HSE06 gives the O-Y pair (O_{i}–Y_{Al}) in α-Al2O3 (charge +1, spin 1/2, about C1 symmetry, nucleus: O with 1 O at 1.32 Å, 2 Al at 1.90 to 2.09 Å and 1 Y at 2.44 Å, 1.32 Å from the atom with the most spin) a net p-electron spin within the atom's projector augmented-wave sphere of 0.240 electrons. HSE06 gives S on O's site next to Sr on Hf's site in monoclinic HfO2 in P21/c (charge +1, spin 1/2, on the O site with 3 Hf at a mean 2.08 Å, about C1 symmetry, nucleus: O with 1 S at 2.03 Å and 3 Hf at 2.15 to 2.21 Å, 2.03 Å from the atom with the most spin) (remark: this charge is never the stable one) a net p-electron spin within the atom's projector augmented-wave sphere of 0.184 electrons.